DFT results

With DFT (r2SCAN), we obtain for the (10-1) surface of K4Mo2O6S2·3H2O (space group C2/c) (ending in K over S, from the bulk band edges) an E_vac − E_VBM of 5.75 eV.